First-principles data

According to r²SCAN+rVV10 with HSE06 band edges, F_Te in W3Te2Se4 (space group #187) has a (+1/0) CTL above the VBM of 1.04 eV and a (+1/0) CTL below the CBM of 0.05 eV.